crystal; space group; case; method; remark; result
YScAu; No. 107; -; HSE06; -; bulk modulus 71 GPa
MgNi2P2; Fmmm; -; HSE06; -; computed band gap 0.00 eV
HfMoGe₂; No. 166; -; PET-MAD-S 1.6 (machine-learned potential); -; bulk modulus 141 GPa
Ti₃MoCN; No. 44; -; PBEsol; -; formation enthalpy -0.90 eV atom⁻¹
SrGa₄O₇; No. 15; uniaxial [010] strain of +0.75%; LDA; -; computed band gap 2.48 eV
LaAlWO₆; No. 149; -; PBEsol; -; "lowest optical phonon frequency at Γ (imaginary shown as negative) 101.7 cm^-1; relative permittivity εr (electronic contribution, averaged over directions) 4.523; n∞ (orientational average) 2.127"
Li₈PoTe₃; No. 221; -; PBEsol; -; average volume per atom 22.8 Å³ per atom
InGa2Al2Sb5; Cm; -; r²SCAN; -; lowest optical phonon frequency at Γ (imaginary shown as negative) 43.66 cm^-1
Ti₃Ir₂Ga₃; No. 189; lattice parameters set to Ti₃Co₂Ga₃ values; HSE06; without LO-TO splitting; highest-frequency Γ mode without LO–TO splitting 383 cm^-1
La₂Co₂AlSi; No. 99; -; LDA; -; density of states N(E) averaged over approximately EF ± 0.2 eV 0.722 states/eV per atom
Pb₂ZnSnTe₄; No. 166; lattice parameters set to Pb₂CdSnTe₄ values; MACE-MPA-0 (machine-learned potential); -; lowest optical phonon frequency at Γ (imaginary shown as negative) -49.08 cm^-1
AuNiS₂; No. 166; -; TASK; -; "density of states N(E) averaged over approximately EF ± 0.2 eV 0.644 states/eV per atom; average Fermi velocity 3.579 10⁵ m/s"
La₃Te₂S; No. 12; -; r²SCAN; -; density of states N(E) averaged over approximately EF ± 0.4 eV 0.640 states/eV per atom
InGa₅As₆; No. 146; -; MN12-SX; -; computed band gap 0.96 eV
Au3InBi2; I4/mmm; -; HSE12s; -; computed band gap 0.00 eV
Hf₂TiS₃Se₃; No. 146; -; DD-PBE0+SOC; -; computed band gap 0.54 eV